Computed values

compound, space group, case, method, remark, result
"fluorinated wurtzite ZnO(10-10), with 11.9 F per nm²", -, "etch step *ZnF + *O + HF(g) + HF(g) → *ZnF-F + *O-H + HF(g), where F is shared with Zn and Zn (HF splitting its H-F bond over ZnF and O, with a second HF as the proton's relay), at a site with one Zn that starts bonded to O at 1.88, O at 1.93, O at 1.99 and F at 2.05 Å, 1.34 nm² cell", r2SCAN+rVV10, "the saddle covers only a later part of the step; the saddle may be that of another motion; the surface is metastable, as it has a lower form", zero-point correction to the activation barrier (from the start of the path) -0.01 eV; zero-point correction to the transition-state energy (relative to the separated reactants) 0.18 eV
"H2 adsorbed on the H-precovered (17.9 nm⁻²), Co/Si-terminated CoSi(100) surface", -, 1.17 nm² surface supercell, optB88-vdW//rev-vdW-DF2, the same calculation in rev-vdW-DF2 missed its lab check on clean surfaces, adsorption energy (negative if bound) -0.09 eV
amorphous InZnO_x (In/Zn = 1/5), -, "O atom (bonded to 2 In and 2 Zn; 3.10 Å from the defect) at interstitial H (charge -1; as a hydroxyl; nearest metals Zn at 2.5 Å, Zn at 2.6 Å, Zn at 2.6 Å, Zn at 2.7 Å and In at 2.7 Å)", LAK on r2SCAN geometries, "such values missed their lab check; a learned potential made the glass; it may ionize in a larger cell; metals trap two of the electrons, and in HSE06 such forms are almost never as stable as charge +1; includes a lasting rearrangement of the glass", quadrupole coupling C_Q of ¹⁷O 2.62 MHz
"WSi2(112) surface reaction WO2Cl2* → WO2Cl* + Cl* (tetragonal structure, Si-terminated slab, 8.0 at./nm² of preadsorbed Cl)", -, 1.24 nm² surface supercell, RPBE//rev-vdW-DF2, "the layer has a lower arrangement that the search missed; the saddle has no imaginary mode on a rigid slab; the surface itself rearranges; the layer rearranges into a higher form than its reference, and a lower one may exist; may include a further rebuilding of the surface", "energy of the transition state relative to the gas-phase reactant 2.35 eV; energy of the transition state less that on the clean surface, both relative to the gas 3.33 eV"
am-In2O3, -, "O atom (bonded to 4 In; 2.82 Å from the defect) at interstitial H (charge -1; as a hydroxyl; nearest metals In at 2.5 Å, In at 2.6 Å, In at 2.6 Å, In at 2.7 Å and In at 3.0 Å)", r2SCAN, "such values missed their lab check; a learned potential made the glass; it may ionize in a larger cell; metals trap two of the electrons, and in HSE06 such forms are almost never as stable as charge +1; includes a lasting rearrangement of the glass", quadrupole coupling C_Q of ¹⁷O 2.86 MHz; field-gradient asymmetry η 0.40
amorphous In-Ga-Zn oxide (In:Ga:Zn = 3:1:2), -, "In atom (bonded to 5 O and 1 H; to 6 O without the defect; 2.06 Å from the defect) at an O vacancy holding one H (charge -1; as H on metal; the missing O was bonded to 1 In and 2 Zn; nearest metals Zn at 1.8 Å, Zn at 2.0 Å, In at 2.1 Å, In at 3.3 Å and Ga at 3.4 Å)", HSE06 on r2SCAN geometries, "such values missed their lab check, which had only other elements; a learned potential made the glass; it may ionize in a larger cell; metals trap two of the electrons, and in HSE06 such forms are almost never as stable as charge +1", quadrupole coupling C_Q of ¹¹⁵In -209 MHz
am-Ga2O3, -, "Ga atom (with a share of the trapped electrons; neighbours O at 1.87, 1.90 and 1.97 Å; nearest metal Ga at 2.49 Å; 1.63 Å from the defect) at an O vacancy (charge 0; the missing O was bonded to 2 Ga; nearest metals Ga at 1.4 Å, Ga at 1.6 Å, Ga at 2.7 Å, Ga at 3.6 Å and Ga at 3.6 Å)", LAK on r2SCAN geometries, "such values missed their lab check; a learned potential made the glass; the sign means little, as η is near 1", quadrupole coupling C_Q of ⁷¹Ga 27.7 MHz; field-gradient asymmetry η 0.99
post-reaction complex for the gas-phase ligand metathesis ReCl5 + BH3 → ReHCl4 + BH2Cl, -, triplet spin state, ωB97X-D3(BJ), -, entropy at 298 K and 1 bar relative to the separated reactants -136.4 J/(mol K); Re-B distance (additional bond between the two reactants) 2.59 Å; Re-B Mayer bond order (additional bond between the two reactants) 0.26; Re-H distance (additional bond between the two reactants) 1.75 Å; Re-H Mayer bond order (additional bond between the two reactants) 0.51; Cl-B distance (additional bond between the two reactants) 1.89 Å
the aqueous cleavage of the Si-N bond of Si(NH2)3-NH2 (a cluster model of silicon nitride) by H3PO4 with H3O⁺, -, "3 further explicit waters, etchant at 1 mol/L, its parts already together, associative path", ωB97M-V/SMD//B3LYP-D4, this method missed its lab check, "Gibbs energy of the fifth intermediate relative to the separated reactants (adduct, 25 °C) -187.6 kJ/mol"
α-cristobalite SiO2(101) with 4.9 single silanols per nm², -, "C atom (in C3H11AlNO3; bonded to 3 H and N; one of 3 alike) of the adsorbed product of the step O-AlH2(NMe3)* + O3 → O-AlH(NMe3)(OOOH)* (earlier: AlH3(NMe3) binds at O-H and loses H as H2), coverage 0.61 per nm²", r2SCAN ΔSCF on r2SCAN+rVV10 geometries, not checked against measurements; the product may have lower forms, core-level C 1s binding-energy shift (relative to C bonded to 3 H and N in gaseous AlH3(NMe3)) 0.12 eV; initial-state part of the C 1s shift (relative to C bonded to 3 H and N in gaseous AlH3(NMe3)) 0.74 eV; final-state (screening) part of the C 1s shift (relative to C bonded to 3 H and N in gaseous AlH3(NMe3)) -0.62 eV
single platinum adatom on the fluorine-terminated (111) surface of silicon (one fluorine atom per top-layer atom), -, -, transition-state theory on HSE06//r2SCAN+rVV10 with r2SCAN+rVV10's prefactor, "the same calculation in r2SCAN+rVV10 missed its lab check on barriers; the adatom is metastable, as it's lower once it enters or rearranges the surface; it lies within the top layers, so is no ordinary adatom; the saddle lies beneath the surface; an idealized termination", rate per path of hopping in the easiest direction (25 °C) 2200 s⁻¹; rate per path of hopping in the easiest direction (100 °C) 140000 s⁻¹; rate per path of hopping in the easiest direction (250 °C) 1.7e+07 s⁻¹; rate per path of hopping in the easiest direction (400 °C) 2.4e+08 s⁻¹
amorphous InGaZnO4, -, "reaction In-O + HBr → In-Br + H-O of one molecule with one In-O bond, lowest found in a search over such bonds", r2SCAN on r2SCAN+rVV10 geometries, the same calculation in r2SCAN+rVV10 missed its lab check on reaction energies; a learned potential made the glass; the search is unsure in glasses with a metal; includes a lasting rearrangement of the glass, "reaction energy (from the free gas and the empty glass, negative if favourable) 0.07 eV"
wurtzite GaN, P63mc, "Sc on Ga's site next to a vacancy of Ga, charge -2, spin 1/2, about C1 symmetry, nucleus: Ga with 4 N at 1.92 to 1.96 Å, 1.92 Å from the atom with the most spin, the lower in isotropic coupling's size of 2 such", HSE06, the isotropic part lacks core polarization, principal ⁶⁹Ga hyperfine value (smallest in size) -99.8 MHz; principal ⁶⁹Ga hyperfine value (middle in size) -103 MHz; principal ⁶⁹Ga hyperfine value (largest in size) -103 MHz
decomposition of surface-bound RuF5 to surface-bound RuF4 and F on Ru(0001) with 15.7 coadsorbed Zn atoms per nm², -, 1.02 nm² surface supercell, harmonic transition-state theory on RPBE//rev-vdW-DF2, "an adsorbed state may be short-lived; it may split as it lands; may be too fast, as any rise to the separated fragments isn't counted", log10 of the forward rate constant in s⁻¹ (200 °C) 7.5; log10 of the forward rate constant in s⁻¹ (300 °C) 8.2; log10 of the forward rate constant in s⁻¹ (400 °C) 8.7
2×2 adatom structure of clean Ge(111), -, "reaction Si3H8(g) → Si3H7* + H* (dissociative adsorption; Si3H7 goes to the Ge rest atom and H to the Ge adatom) at an adatom and the nearest rest atom (bare Ge and bare Ge), surface cell area 1.66 nm²", r2SCAN+rVV10, -, length of the new Si-Ge bond in the product 2.39 Å; length of the new H-Ge bond in the product 1.55 Å
"one Al atom on free-standing pristine monolayer 1H-WSe2, at 4% biaxial tension", -, -, RPBE on r2SCAN+rVV10 geometries, "not checked against measurements; at its deepest site the atom has taken the place of one W, which it pushed off", barrier to pass through the sheet from its deepest site 1.34 eV